First-principles data

r2SCAN+rVV10 predicts that CsLaCdTe3 (Cmcm) has a ΔE_f of -1.4 eV/atom. r2SCAN+rVV10 predicts that monoclinic CdGa2Se4 (Pc) has a ΔE_f of -0.7 eV/atom. DFT-r2SCAN predicts that Y5ZnSn3 (P63/mcm) has a ρ of 6.02 g/cm³, an energy relative to competing phases of 27 meV atom⁻¹, an E_coh of 4.32 eV/atom and a density of states at the Fermi energy of 0.68 per eV per atom. HSE06+D3 predicts that Cs2Pt (P63/mmc) has a ΔE_f of 0.2 eV/atom. r2SCANh predicts that triclinic Ag16Cd8SnGe8S31 (P1) has a theoretical fundamental gap including spin–orbit effects of 0.95 eV, a ρ of 4.83 g/cm³ and an energy relative to competing phases of 34 meV atom⁻¹. r2SCAN+rVV10 gives tetragonal La2Ir (I4/mmm) (ISPIN = 1) a ΔE_f of -0.5 eV/atom. DFT-r2SCAN gives a (011)-oriented surface of monoclinic Zr3WReOsSi3 (Pm) a surface energy of 2.7 J/m2. DFT-r2SCAN predicts that Fe2GaB2 (Cmmm) has a ρ of 7.38 g/cm³, an E_coh of 5.04 eV/atom and a density of states at the Fermi energy of 0.165 per eV per atom. rev-vdW-DF2 gives monoclinic La7Bi3O6S9 (Cm) a magnetic moment of 0.0 Bohr magnetons per atom. DFT-HSE06 gives cubic Ga5Pu3O12 (Ia-3d) a theoretical band gap of 2.0 eV. DFT-r2SCAN predicts that the (110) surface of Ba2AlTaO6 (Fm-3m) (remark: may be polar) has a surface energy of 3.4 J/m2. DFT-r2SCAN gives a (011)-oriented surface of orthorhombic SrPoO3 (Pna2_1) a surface energy of 0.7 J/m2. DFT-r2SCAN gives hexagonal ZnWN2 (P6_3/mmc) an atomic volume of 10 Å³/atom. DFT-r2SCAN gives orthorhombic MoO2 (Pbcn) a ρ of 6.57 g/cm³, an E_coh of 5.83 eV/atom and a density of states at the Fermi energy of 0.276 per eV per atom. Measurements on MoO2 (P21/c) find a cohesive energy of 6.03 eV per atom (atomization enthalpy at 298 K, from measured heats, thermochemical cycle). Measurements on MoO2 (monoclinic, P21/c) find a density of 6.34 g/cm³. DFT-r2SCAN predicts that the (11-20) surface of LiSiB (P-6m2) has a surface energy of 1.0 J/m2. r2SCAN+rVV10 gives orthorhombic K2NaSc9In6Se18 (Cmcm) a G of 28 GPa and an E of 70 GPa. DFT-HSE06 gives tetragonal Sc8V7O28(NO4) (I-42m) a ΔE_f of -2.8 eV/atom. DFT-r2SCAN gives monoclinic GeNb2O6 (Cc) a theoretical band gap of 2.1 eV. DFT-r2SCAN gives H at an interstitial site in monoclinic Ti3N4 (C2/m) a relaxation volume of one H interstitial of 0.1 Å³ and a Δμ_tot of the cell upon incorporation of a single H atom of 0.00 μ_B. HSE06, with r2SCAN's spin-orbit correction gives hexagonal KCuTe (P6_3/mmc) (light: sun, lifetime: 1, gap: HSE06, bands: semilocal) a theoretical band gap E_g in the photovoltaic cell of 1.63 eV. r2SCANh predicts that triclinic Ca16La7BeSb8O48 (P1) (remark: the magnetic order is undecided) has a max. atomic moment of 0.22 μ_B. DFT-r2SCAN predicts that triclinic CsK6Lu7Hf5O24 (P1) has a theoretical smallest direct gap of 4.23 eV. DFT-HSE06 predicts that rhombohedral Cd16PdTe16 (R3m) has a theoretical fundamental gap including spin–orbit effects of 0.89 eV. DFT-r2SCAN predicts that tetragonal LaCo2Al9 (I4_1/amd) has a bulk modulus of 109 GPa. r2SCAN+rVV10 predicts that a (210)-oriented surface of CuAu-ordered GaSb0.5As0.5 has a surface energy of 0.8 J/m2. r2SCAN+U predicts that the (110) surface of zinc-blende CoO (F-43m) (on: cation) has an energy of adsorption of H2O at a metal or metalloid ion site of -1.19 eV, an energy of adsorption of NH3 at a metal or metalloid ion site of -1.38 eV and an E_ads(H2O) − E_ads(NH3) on a metal or metalloid ion of 0.18 eV. DFT-HSE06 gives rhombohedral Fe2VAl (R3m) a theoretical band gap of 0.8 eV. r2SCAN+rVV10 gives orthorhombic MnO2 (Pnma) a ΔE_f of -2.1 eV/atom. In the lab, MnO2 (phase not stated) shows a formation enthalpy of -520 kJ/mol (298 K). DFT-r2SCAN gives S4O11 (P21) a ρ of 2.20 g/cm³, an energy relative to competing phases of 6 meV atom⁻¹ and an E_coh of 3.97 eV/atom. DFT-r2SCAN gives trigonal Pd3Au8In (P3m1) an atomic volume of 17 Å³/atom. DFT-r2SCAN gives tetragonal Y10Pt5Bi (I422) a bulk modulus of 74 GPa. r2SCAN+rVV10 predicts that NaBa2IO6 (Fm-3m) has an atomic volume of 14 Å³/atom.